Computed values

r²SCAN predicts that the Fe-Ni-Zn compound FeNi2Zn in P4/mmm, #123 has a d_NN(Fe–Ni) of 2.48 Å and a d_NN(Ni–Zn) of 2.51 Å. r2SCAN+rVV10 predicts that Cd2SbCl in I-42d, #122 has a d_NN(Cd–Sb) of 2.72 Å and a d_NN(Cd–Cl) of 2.79 Å. r2SCAN+U predicts that nickel indium tin oxide (NiIn2SnO6) in R3, #146 has a d_NN(Sn–O) of 2.04 Å, a d_NN(Ni–O) of 2.07 Å and a d_NN(In–O) of 2.11 Å. r²SCAN gives copper titanium nitride (CuTi8N4) in C2/m, #12 a d_NN(Ti–N) of 2.04 Å and a d_NN(Cu–Ti) of 2.84 Å. r2SCAN+rVV10 gives sodium thallium indium iodide (Na2TlIn3I6) in C2/m, #12 a d_NN(Na–I) of 3.17 Å, a d_NN(In–I) of 3.31 Å and a d_NN(Tl–I) of 3.41 Å. r2SCAN+U gives Co4AmO8 in C2/m a d_NN(Co–O) of 1.89 Å and a d_NN(Am–O) of 2.26 Å. r²SCAN gives the Zr-Au-Al compound ZrAuAl in F-43m, #216 a d_NN(Au–Al) of 2.72 Å and a d_NN(Zr–Au) of 2.72 Å. r²SCAN predicts that scandium hafnium tantalum carbide (Sc2HfTaC4) in P2/m, #10 has a d_NN(Ta–C) of 2.23 Å, a d_NN(Hf–C) of 2.28 Å and a d_NN(Sc–C) of 2.31 Å. r²SCAN predicts that the Lu-Mg-Rh compound LuMg3Rh4 in R-3m, #166 has a d_NN(Mg–Rh) of 2.64 Å and a d_NN(Lu–Rh) of 2.75 Å. r²SCAN gives Li6GeO4Br2 in F-43m a d_NN(Ge–O) of 1.77 Å, a d_NN(Li–O) of 1.87 Å and a d_NN(Li–Br) of 2.46 Å. r2SCAN+U predicts that copper manganese tungsten oxide (CuMnWO6) in P42nm, #102 has a d_NN(Mn–O) of 1.87 Å, a d_NN(W–O) of 1.90 Å and a d_NN(Cu–O) of 1.99 Å. r2SCAN+rVV10 predicts that Ce2ScI6 in C2/m has a d_NN(Sc–I) of 2.97 Å and a d_NN(Ce–I) of 3.22 Å. r²SCAN gives sodium gallium sulfide (Na4Ga2S5) in P21/c, #14 a d_NN(Ga–S) of 2.21 Å and a d_NN(Na–S) of 2.72 Å. r²SCAN predicts that Pt2Au3 in R-3m has a shortest Pt–Pt bond length of 2.79 Å and a shortest Au–Au bond length of 2.84 Å. r²SCAN gives lithium actinium plutonium oxide (LiAcPuO5) in C2/c, #15 a d_NN(Pu–O) of 1.95 Å, a d_NN(Li–O) of 2.01 Å and a d_NN(Ac–O) of 2.45 Å. r2SCAN+rVV10 gives CsMnS2 in C2/c a d_NN(Mn–S) of 2.25 Å and a d_NN(Cs–S) of 3.50 Å. r2SCAN+U+rVV10 predicts that C7H9CoNO7 in P-1 has a d_NN(H–O) of 0.98 Å, a d_NN(H–C) of 1.08 Å, a d_NN(C–O) of 1.26 Å, a d_NN(N–C) of 1.33 Å, a shortest C–C bond length of 1.38 Å and a d_NN(Co–O) of 2.03 Å. r²SCAN gives BaNi2In2 in C2/m a shortest Ni–Ni bond length of 2.50 Å, a d_NN(Ni–In) of 2.62 Å and a d_NN(Ba–Ni) of 3.02 Å. r²SCAN predicts that the Zn-In-Ga compound Zn2InGa2 in I4/mmm, #139 has a shortest Zn–Zn bond length of 2.45 Å, a d_NN(Zn–Ga) of 2.63 Å and a d_NN(Zn–In) of 3.05 Å. r²SCAN predicts that the Mg-Pd-Au compound Mg3PdAu2 in P4/mmm, #123 has a d_NN(Mg–Pd) of 2.75 Å and a d_NN(Mg–Au) of 2.82 Å. r2SCAN+U gives barium silver iron fluoride (BaAgFeF7) in Cc, #9 a d_NN(Fe–F) of 1.89 Å, a d_NN(Ag–F) of 2.07 Å and a d_NN(Ba–F) of 2.66 Å. r²SCAN predicts that Na5PbO4 in Pmmn has a d_NN(Pb–O) of 2.16 Å and a d_NN(Na–O) of 2.30 Å. r²SCAN predicts that CuTi(PO4)2 in P1, #1 has a d_NN(P–O) of 1.48 Å, a d_NN(Ti–O) of 1.85 Å and a d_NN(Cu–O) of 1.90 Å. r²SCAN gives the V-W-Fe compound V4W3Fe in P4/mmm, #123 a d_NN(V–Fe) of 2.59 Å and a d_NN(V–W) of 2.64 Å.